Simulation summary

Compound; Case; Theory; Sc 4s contribution to the hole orbital after ionisation without geometry relaxation [%]; Residual weight of the vertically ionized orbital after projecting out the occupied free-atom shells [%]; Hole-orbital RMS radius (vertical ionisation) [Å]
gaseous Sc(MeCp); name: (methylcyclopentadienyl)scandium; ωB97M-V//ωB97X-D3(BJ); 86; 10; 2.1